Crystal	Symmetry	Case	Functional	Remark	Density of states within about 0.2 eV of the Fermi level [states/eV per atom]
Mg3Y2Au4	P-3m1	(10-10) surface, 16.4 Å film	DFT-LDA	doubtful: the cells may differ in a second way, such as a distortion that only some of them made, so their differences needn't come from the stated change	0.541